First-principles data

Formula & Space group & System & experiment & Functional & Remark & Result \\
\hline
Sn2BiBr & Amm2, No. 38 & at 1.5 GPa & - & rVV10 & - & mean density of states in a window of roughly ±0.2 eV centred on EF 0.413 states/eV per atom; mean magnitude of the group velocity on the Fermi surface 6.704 10⁵ m/s \\
CrTiCN & R3m, No. 160 & - & - & revTPSS & not the ground state; doubtful & atomic volume 9 Å³/atom \\
Ti2MnIr & P4/mmm & - & - & DFT (PBE) & - & theoretical density 10.13 g cm⁻³; average nearest-neighbor distance 2.605 angstrom; a-axis length 3.030 angstrom; lattice constant c 6.118 angstrom; ⟨dNN⟩ (Ir site, 8-fold coordination) 2.691 angstrom \\
wurtzite AlN & P63mc & - & band gap = 6.02 eV & GLLB-SC & - & theoretical Eg 6.4 eV \\
LaLuN2 & P4/mmm, No. 123 & - & - & DFT-LDA & - & atomic volume 15 Å³/atom \\
zirconium germanate (ZrGeO4) & P4/nbm, No. 125 & - & - & HSE03 & - & theoretical Eg^dir 5.138 eV \\
Hf2NbN3 & Immm, No. 71 & - & - & DFT (PBE) & - & theoretical density 11.95 g cm⁻³; average nearest-neighbor distance 2.231 angstrom; a-axis length 3.181 angstrom; length of lattice vector b 4.480 angstrom; lattice constant c 9.595 angstrom; ⟨dNN⟩ (Hf site, 6-fold coordination) 2.236 angstrom \\
SnGeSi & C2/m & - & - & DFT-LDA & - & atomic volume 24 Å³/atom \\
Ge4S2SeTe & Pm, No. 6 & +2% equibiaxial strain in (001) & - & rev-vdW-DF2 & - & a-axis length 4.549 angstrom; length of lattice vector b 3.951 angstrom; lattice constant c 10.80 angstrom; theoretical density 4.800 g cm⁻³; average nearest-neighbor distance 2.514 angstrom; shortest bond length from S to its first coordination sphere 2.419 angstrom \\
Pd4Se & P-421c & -1% biaxial strain in the (001) plane & unstrained Pd4Se (P-421c): band gap = 0 eV (a metal, no gap) & r2SCAN meta-GGA & - & theoretical Eg 0.0 eV \\
SnGe & P3m1, No. 156 & -1% equibiaxial strain in (0001) & - & r2SCAN meta-GGA & - & lattice strain Δd/d0 of the (0001) planes 0.360 % \\
cubic potassium tantalate & - & - & density = 7.012 g/cm³ (cubic perovskite), a = 3.98 Å (cubic) & DFT (PBEsol) & - & theoretical density 7.006 g cm⁻³; average nearest-neighbor distance 2.160 angstrom; a-axis length 3.990 angstrom; ⟨dNN⟩ (K site, 4-fold coordination) 2.821 angstrom \\